Calculated properties

Calculations on defect pyrochlore CdSnO₃ (stress-free, space group Fd-3m) with r2SCAN+rVV10 (remark: not checked against measurements; the defect-pyrochlore cell's phonons weren't tested) yield an average Cd bond length of 2.434 angstrom, an ECN of Cd of 6, an average Sn bond length of 2.050 angstrom and an ECN of Sn of 6.
With r2SCAN+rVV10, we obtain for single Ru atom on free-standing monolayer 1H-MoSe₂ with a V_MoSe6 vacancy complex (one Mo and its six Se neighbours missing) (remark: this method missed its lab check; includes a lasting relaxation of the sheet; the empty opening is metastable) an energy of the transition state for crossing the sheet, with the free atom as zero of -6.04 eV, a transition-state energy for passing through the sheet, relative to bulk Ru of 0.63 eV and a transition-state energy for passing through the sheet, relative to an adatom on the pristine sheet of -3.57 eV.
With HSE06-D3(BJ)//r2SCAN+rVV10 with a ωB97M-V cluster correction, we obtain for the reaction BCl3 → BCl2* + Cl* (dissociative adsorption) on bare α-quartz SiO2(0001), closed by siloxane bridges (1.44 nm² cell) (remark: r2SCAN+rVV10 missed its lab check on barriers; may be largely strain) a forward barrier from the adsorbed state of 3.44 eV, an E_TS relative to the separated reactants of 3.02 eV, a reverse activation energy of 0.42 eV and an effective activation barrier E_eff (maximum height of any state above any preceding state) of 3.44 eV.
With scalar-relativistic r2SCAN, we obtain for a free pair of neutral chromium and iron atoms (lowest electronic state found) an excitation energy from the lowest to the next electron configuration found at 1.6 Å of 0.04 eV, an excitation energy from the lowest to the next electron configuration found at 1.8 Å of 0.09 eV and an excitation energy from the lowest to the next electron configuration found at 2 Å of 0.08 eV.
Calculations on tetragonal (P42/nmc) Hf0.5Zr0.5O2 with Ga on 6.25% of the cation sites, Sc on 6.25% of the cation sites and compensating vacancies on 3.12% of the O sites (stress-free, one quasi-random Hf14Zr14Ga2Sc2O62 cell) with HSE06 (remark: not checked against measurements) yield a theoretical E_g (counting any defect levels) of 5.7 eV.
Calculations on an O atom (bonded to 2 Ga and 1 Zn; 3.74 Å from the defect) at interstitial H (charge +1; as a hydroxyl; nearest metals Zn at 2.3 Å, Ga at 2.4 Å, Zn at 2.8 Å, In at 3.0 Å and Ga at 3.1 Å) in amorphous InGaZnO4 with r²SCAN (remark: not checked against measurements; a learned potential made the glass; the structure isn't a minimum in HSE06; includes a lasting rearrangement of the glass; without the cell's charged background, about 0.2 eV higher per unit of positive charge; with the core hole its sign may differ) yield an O 1s BE shift (initial state only) vs. mean O BE of the defect-free film of 0.50 eV and an O 1s binding energy shift without final-state effects, relative to the same atom in the absence of the defect of 0.04 eV.
With r2SCAN+rVV10, we obtain for a 5-atom Mn cluster on bare monoclinic HfO2(-111) (lowest form found, unreacted with the surface) (remark: this method missed its lab check; its magnetic state differs between methods) a cohesive energy per atom of the adsorbed cluster, including its bonding to the surface, vs. free atoms (positive = bound) of 2.16 eV and an E_frag (3 + 2 atoms, fragments adsorbed) of 1.33 eV.
With B2GP-PLYP-D3(BJ)//ωB97X-D3(BJ), we obtain for the gas-phase dissociation FeCp(NH2) → FeCp + NH2 (remark: not checked against measurements; a ground state's spin is unsure) a D_0 of 3.59 eV.
Calculations on the band of the N-H stretch of hydrogen-bonded NH bonded to two Si (mixed with the O-H stretch of hydrogen-bonded OH bonded to Si; the higher in wavenumber of 2 such; one mode per cell) on amorphous Si₂N₂O surface carrying 1.7 × 10¹⁴ NH₂, 3.4 × 10¹⁴ OH and 3.4 × 10¹⁴ NH per cm² (1.2 nm² cell) with rev-vdW-DF2 (remark: not checked against measurements; one small patch, and a learned potential made the glass) yield a per-cell infrared absorption intensity for light polarized normal to the surface of 0.4 km/mol.
Calculations on gaseous Al(NH2) (name: amidoaluminium) with B2GP-PLYP-D3(BJ)//ωB97X-D3(BJ) yield a vertical ionization energy of 8.41 eV.
Calculations on the exchange reaction TaCl₅(g) + SiH₂Cl₂(g) → TaHCl₄(g) + SiHCl₃(g) with transition-state theory with Eckart tunneling on ωB97M-V//ωB97X-D3(BJ) (remark: not checked against measurements) yield a high-pressure-limit log₁₀(reaction efficiency per collision) at 100 °C of -15.3, a high-pressure-limit log₁₀(reaction efficiency per collision) at 200 °C of -13.2, a high-pressure-limit log₁₀(reaction efficiency per collision) at 300 °C of -11.9 and a high-pressure-limit log₁₀(reaction efficiency per collision) at 400 °C of -10.9.
Calculations on an In atom (bonded to 5 O; to 6 O without the defect; 2.49 Å from the defect) at an O vacancy (charge +2; the missing O was bonded to 1 In and 3 Zn; nearest metals Zn at 2.3 Å, Zn at 2.3 Å, Zn at 2.5 Å, In at 2.5 Å and Zn at 3.0 Å) in amorphous In-Zn oxide (In:Zn = 1:1) with r²SCAN (remark: not checked against measurements; a learned potential made the glass; without the cell's charged background, about 0.2 eV higher per unit of positive charge; with the core hole its sign may differ) yield an In 1s BE shift (initial state only) vs. mean In BE of the defect-free film of 0.31 eV and an In 1s binding energy shift without final-state effects, relative to the same atom in the absence of the defect of 0.63 eV.
Calculations on the conversion of cyclo[CH(SiCl₂)CHCHCHCH]* to cyclo[CH(SiCl)CHCHCHCH]* + Cl* over RhSi(011) (MnP prototype, Si-terminated, axes b < a < c) with harmonic transition-state theory on optB88-vdW//rev-vdW-DF2 (remark: the same calculation in rev-vdW-DF2 missed its lab check on barriers) yield a log10(k_f/s⁻¹) at 200 °C of 8.4, a log10(k_f/s⁻¹) at 300 °C of 9.2, a log10(k_f/s⁻¹) at 400 °C of 9.7 and a log10 of the backward rate constant in site⁻¹ s⁻¹ at 300 °C and unit coverages of 9.4.
With ωB97M-V//ωB97X-D3(BJ), we obtain for gaseous CoBr3 (name: cobalt tribromide) a ΔE_relax (cation, neutral geometry → rearranged cation geometry) of -0.77 eV.
Calculations on the reaction SiCl2CH3* → SiClCH3* + Cl* on Si-terminated C54-TiSi2(111) with RPBE//rev-vdW-DF2 (remark: not checked against measurements) yield a ΔE_rxn (species adsorbed separately) of 0.01 eV.
Calculations on an inhibitor layer of hexanethiol (bound by HexSH + OH* → C6H13S* + H2O) on a-Al₂O₃ with an OH site density of 7.2 sites/nm² (1.11 nm² cell) with rev-vdW-DF2//r2SCAN+rVV10 (remark: r2SCAN+rVV10 missed its lab check on layers' densities and losses; one patch of a glass that a learned potential made; the slab has a lower form) yield a saturation density of molecules, until sites are exhausted or further molecules bind over 0.5 eV more weakly than the first of 4.5 molecules per nm².